DFT results

* LaCl₃ (10-10) surface, reaction La(NMe2)3* → La vacancy + La(NMe2)3(g) at a top La atom (originally bonded to 8 Cl), lateral cell area of 1.96 nm²: ωB97M-V//r²SCAN+rVV10 (remark: not checked against measurements; a state may be metastable) energy change on desorption of the etch product 4.74 eV
* surface-fluorinated monoclinic ZrO₂(-111) (F coverage: 18.0 atoms/nm²), reaction Zr(NMe2)2* + 2 F* → Zr vacancy + ZrF2(NMe2)2(g) at a top Zr atom (originally bonded to 6 F; already out on the surface, 6.4 Å from its lattice site), with surface reconstruction, 1.33 nm² surface cell: RPBE//r²SCAN+rVV10 (remark: not checked against measurements; includes a rearrangement of the surface; the surface has many rebuilt forms, and lower ones may exist; the surface is metastable, as it has a lower form) energy change on desorption of the etch product 0.30 eV
* ScF₃ (100) facet at its site of sixfold coordination, reaction Sc(NMe2)3* → Sc vacancy + Sc(NMe2)3(g) at a top Sc atom (originally bonded to 6 F), lateral cell area of 1.62 nm²: r²SCAN+rVV10 (remark: not checked against measurements; a state may be metastable; includes a rearrangement of the surface; the vacancy's form may be peculiar to r2SCAN+rVV10) energy change on desorption of the etch product 4.10 eV
* LaF₃ (0001) surface, reaction La(tfac)* + 2 F* → La vacancy + LaF2(tfac)(g) (tfac = trifluoroacetylacetonate) at a top La atom (originally bonded to 9 F), lateral cell area of 1.33 nm²: RPBE//r²SCAN+rVV10 (remark: not checked against measurements) energy change on desorption of the etch product 2.09 eV
* β-PbF2(111), reaction Pb(CO)* + 2 F* → Pb vacancy + PbF2(CO)(g) at a top Pb atom (originally bonded to 7 F), 1.35 nm² cell: rev-vdW-DF2//r²SCAN+rVV10 (remark: not checked against measurements; a state may be metastable; the vacancy's form may be peculiar to r2SCAN+rVV10) energy change on desorption of the etch product 1.54 eV
* β-ZrF4(100) with one added ZrF4 unit, reaction ZrBr3* + F* → ZrFBr3(g) at the added Zr atom (originally bonded to 6 F), 1.54 nm² cell: ωB97M-V//r²SCAN+rVV10 (remark: not checked against measurements; a state may be metastable) energy change on desorption of the etch product 1.82 eV
* β-ZrF₄(100) with one added ZrF₄ unit, reaction Zr(OiPr)2* + 2 F* → ZrF2(OiPr)2(g) at the added Zr atom (originally bonded to 6 F), lateral cell area of 1.54 nm²: HSE06-D3(BJ)//r²SCAN+rVV10 (remark: not checked against measurements; a state may be metastable) energy change on desorption of the etch product 2.37 eV
* NiF₂ (110) surface, reaction Ni(HCOO)* + F* → Ni vacancy + NiF(HCOO)(g) at a top Ni atom (originally bonded to 5 F), lateral cell area of 1.20 nm²: ωB97M-V//r²SCAN+rVV10 (remark: not checked against measurements) energy change on desorption of the etch product 6.11 eV